compound & symmetry & theory & calculated largest gap near EF [eV] & calculated E_gap (HOMO-LUMO) [eV] \\
\hline
monoclinic Sb₂AsS₂ & No. 12 & HSE & 0.619 & 0.619 \\